Simulation summary

HfZrO₄ (Pc), N-vacancy pair (N_O–V_O), polar o-phase, Hf/Zr on alternating (001) planes, q = +3, at sites O (2 Hf at 2.04–2.14 Å, 1 Zr at 2.17 Å) and O (2 Zr at 2.03–2.16 Å, 1 Hf at 2.13 Å)
functional: r2SCAN meta-GGA
remark: such values missed their lab check
O 1s EB(defective) − EB(pristine) in the initial-state picture for an atom 1.9 Å from the defect centre: 2.68 eV
O 1s EB(defective) − EB(pristine) in the initial-state picture for an atom 2.3 Å from the defect centre: 0.72 eV
O 1s EB(defective) − EB(pristine) in the initial-state picture for an atom 3.0 Å from the defect centre: 0.38 eV
O 1s EB(defective) − EB(pristine) in the initial-state picture for an atom 3.1 Å from the defect centre: 0.99 eV
O 1s EB(defective) − EB(pristine) in the initial-state picture for an atom 3.2 Å from the defect centre: 0.75 eV
initial-state ΔEB(O 1s), defective minus perfect crystal, for a single atom 3.3 Å from the defect centre (lower signed value of 2 site types there): 0.47 eV

α-quartz SiO₂ (P3₂21), C-Hf pair (C_Si–Hf_Si), q = 0
functional: r2SCAN meta-GGA
remark: such values missed their lab check
O 1s EB(defective) − EB(pristine) in the initial-state picture for an atom 0.7 Å from the defect centre: 0.12 eV
O 1s EB(defective) − EB(pristine) in the initial-state picture for an atom 2.0 Å from the defect centre: 0.44 eV
O 1s EB(defective) − EB(pristine) in the initial-state picture for an atom 2.5 Å from the defect centre: 0.44 eV
initial-state ΔEB(O 1s), defective minus perfect crystal, for a single atom 2.6 Å from the defect centre (lower signed value of 2 site types there): -0.28 eV
initial-state O 1s core-level shift (CLS, binding-energy scale) from pristine bulk for one atom in the shell 2.6 Å from the defect center, higher in value of the shell's 2 site classes: 0.44 eV
O 1s EB(defective) − EB(pristine) in the initial-state picture for an atom 2.9 Å from the defect centre: -0.33 eV

monoclinic HfO₂, Ru interstitial, q = 0
functional: r2SCAN meta-GGA
remark: such values missed their lab check
average initial-state O 1s core-level shift (CLS, binding-energy scale) from pristine bulk for 2 atoms in the shell 2.1 Å from the defect center, lower in value of the shell's 2 environments: 0.58 eV
average initial-state O 1s core-level shift (CLS, binding-energy scale) from pristine bulk for 2 atoms in the shell 2.1 Å from the defect center, higher in value of the shell's 2 environments: 0.66 eV
O 1s EB(defective) − EB(pristine) in the initial-state picture for an atom 2.7 Å from the defect centre: -0.09 eV
O 1s EB(defective) − EB(pristine) in the initial-state picture for an atom 2.9 Å from the defect centre: -0.15 eV
mean initial-state O 1s binding energy shift of 2 atoms at 3.2 Å from the defect centre, relative to the pristine crystal: -0.04 eV
O 1s EB(defective) − EB(pristine) in the initial-state picture for an atom 3.3 Å from the defect centre: 0.03 eV

monoclinic ZrO2 (P21/c), interstitial H next to interstitial O, charge +1, on the O site with 3 Zr at 2.05 to 2.16 Å
functional: r2SCAN meta-GGA
remark: such values missed their lab check
O 1s EB(defective) − EB(pristine) in the initial-state picture for an atom 3.3 Å from the defect centre: 0.11 eV
O 1s EB(defective) − EB(pristine) in the initial-state picture for an atom 3.5 Å from the defect centre: 0.24 eV
initial-state ΔEB(O 1s), defective minus perfect crystal, for a single atom 3.9 Å from the defect centre (lower signed value of 2 site types there): 0.02 eV
initial-state O 1s core-level shift (CLS, binding-energy scale) from pristine bulk for one atom in the shell 3.9 Å from the defect center, higher in value of the shell's 2 site classes: 0.16 eV
O 1s EB(defective) − EB(pristine) in the initial-state picture for an atom 4.4 Å from the defect centre: 0.32 eV